DFT results

r²SCAN gives orthorhombic BiCmS<sub>3</sub> (#62) an energy above hull (E<sub>hull</sub>) of 8 meV per atom, a cohesive energy of the solid of 4.32 eV/atom, a theoretical density of 7.54 g/cc, a total magnetic moment of 0.00 μB per formula unit and an energy of formation including the spin-orbit interaction of -1.263 eV/atom.
r²SCAN gives hexagonal Nb<sub>2</sub>PtZn<sub>3</sub> (#194) a density of states at the Fermi level of 0.63 per eV per atom.
r²SCAN gives tetragonal MgTiIr<sub>2</sub> (#123) an Im ε<sub>inter</sub> at ħω = 0.5 eV of 47, an Im ε<sub>inter</sub> at ħω = 0.75 eV of 42, an Im ε<sub>inter</sub> at ħω = 1 eV of 35, an Im ε<sub>inter</sub> at ħω = 1.25 eV of 30, an Im ε<sub>inter</sub> at ħω = 1.5 eV of 30 and an Im ε<sub>inter</sub> at ħω = 2 eV of 31.
r²SCAN predicts that tetragonal SrCa<sub>2</sub>GaO (#123) has an interband ε<sub>2</sub> averaged over 800–2500 nm of 4.7.
r²SCAN gives orthorhombic Sc<sub>3</sub>RuSi<sub>3</sub> (#62) a bulk modulus of 127 GPa.
r²SCAN+rVV10 predicts that LaY4Bi5 (Immm) has a CIELAB lightness L* of 70, an a* of 0.00, a b* of 0.00 and a C*<sub>ab</sub> of 0.00.
r²SCAN predicts that orthorhombic Er<sub>5</sub>Ni<sub>3</sub>Al<sub>3</sub>Ge<sub>4</sub> (#59) has a ΔH<sub>f</sub> of -0.9 eV/atom.
r²SCAN+rVV10 predicts that monoclinic Ba<sub>2</sub>RhAs (#11) has a shear modulus of 10.5 GPa, a modulus of elasticity in tension of 29.1 GPa, a Poisson's ratio σ of 0.39, a theoretical density of 6.35 g/cc, a bulk modulus B of 42.7 GPa and a universal anisotropy index (5G_V/G<sub>R</sub> + K<sub>V</sub>/K<sub>R</sub> − 6) of 4.0.
r²SCAN gives trigonal KMgNiIO<sub>6</sub> (#149) a magnitude of m<sub>s</sub>(Ni) with SOC of 1.64 μB and a total spin magnetic moment with spin-orbit coupling of 2.00 μB per formula unit.
r²SCAN+rVV10 gives hexagonal ScHCl<sub>2</sub> (#194) a m<sub>e</sub>* (DOS) of 9.7 m_e, a CB effective density of states at 300 K of 7.5e+20 cm⁻³, a CB1–CB2 separation of 0.00 eV, a m<sub>h</sub>* of 1.3 m_e, a m<sub>h</sub>* (DOS) of 1.5 m_e and a N<sub>v</sub> at 300 K of 4.7e+19 cm⁻³.
As measured, ZnS (phase not stated) has a refractive index of 2.3 (visible spectrum). As measured, ZnS (wurtzite, P63mc) has a size of the birefringence of 0.004 (single crystal, at 1400 nm). As measured, ZnS (zincblende, F-43m) has an electronic permittivity of 5.105 (polycrystal, CVD multispectral grade, high-frequency limit). r²SCAN shifted to the HSE06 gap gives 15R-zinc(II) sulfide (#160) a long-wavelength limit of the optical refractive index n<sub>∞</sub> of 2.28, an electronic contribution to the dielectric constant of 5.21, a RI at 589 nm of 2.37, a double refraction at long wavelengths of 0.007, an optical birefringence at 589 nm of 0.008 and an Abbe value of 20.
HSE06 predicts that monoclinic Rb<sub>3</sub>Fe<sub>2</sub>Cl<sub>8</sub> (#12) has a calculated bandgap of 0.1 eV.